PBEsol gives the Ba_Tl^0 defect (site 2 of 2) in BaSrTl2I6 (R3, No. 146) (pure-element reservoirs, 30-atom supercell) a defect formation energy of -1.22 eV.
PBEsol predicts that a neutral Al vacancy in CaCuZnAl (R3m) (32-atom cell, from the pure elements) has a defect formation energy of 1.78 eV.
PBEsol gives a neutral He interstitial in TiAl3 (P63/mmc) (48-atom cell, Al-rich) a defect formation energy of 3.22 eV.
r2SCAN gives a neutral Mn-on-Y antisite in Y2CrMnO6 (P21/c) (40-atom cell, from the pure elements) (remark: not the ground state) a defect formation energy of 5.43 eV.
PET-OMat-S (machine-learned potential) gives a neutral C vacancy in RbAg3CdC6N6 (P312) (34-atom cell, from the pure elements) (remark: doubtful: it relaxed to a cell whose proportions differ from the given one's by over 8%) a defect formation energy of 3.64 eV.
BEEF-vdW gives the Va_Ga^0 defect (4-fold site) in Ba2In5Ga3 (P-4m2, No. 115) (pure-element reservoirs, 30-atom supercell) (remark: doubtful: it includes the strain energy of another functional's geometry) a defect formation energy of 0.59 eV.
optB88-vdW predicts that a neutral F interstitial in Cd4Hg2S5Te (C222) (24-atom cell, from the pure elements) (remark: doubtful: it includes the strain energy of another functional's geometry) has a defect formation energy of -1.89 eV.
r2SCAN predicts that the Mo_Ti^0 defect in TiMoNi2Al4 (Pmm2, No. 25) (pure-element reservoirs, 32-atom supercell) has a defect formation energy of 0.64 eV.
r2SCAN-L gives the S_i^0 defect in Mo3S3I (R-3, No. 148) (pure-element reservoirs, 28-atom supercell) (remark: doubtful: it includes the strain energy of another functional's geometry) a defect formation energy of 1.98 eV.
HSE06 predicts that a neutral B interstitial in Ag6Cu5Al (Amm2) (36-atom cell, from the pure elements) (remark: doubtful: it includes the strain energy of another functional's geometry) has a defect formation energy of 1.81 eV.
r2SCAN predicts that the Va_Al^0 defect in Ti2RuAl3 (P63/mmc, No. 194) (pure-element reservoirs, 36-atom supercell) has a defect formation energy of 2.50 eV.
optB88-vdW gives the Al_In^0 defect (site 5 of 5) in In5AlP5As (Cm, No. 8) (pure-element reservoirs, 36-atom supercell) (remark: doubtful: it includes the strain energy of another functional's geometry) a defect formation energy of -0.98 eV.